crystal & symmetry & system & theory & As–S nearest-neighbour bond length for charge +5 [Å] & As–S nearest-neighbour bond length for charge +3 [Å] & As–S nearest-neighbour bond length for charge +1 [Å] & As–S nearest-neighbour bond length for charge -1 [Å] & As–S nearest-neighbour bond length for charge -3 [Å] \\
\hline
stibnite diantimony trisulfide & Pnma & $\mathrm{As_{i}}$ defect & DD-RSH-CAM & 2.16 & 2.19 & 2.22 & 2.18 & 2.25 \\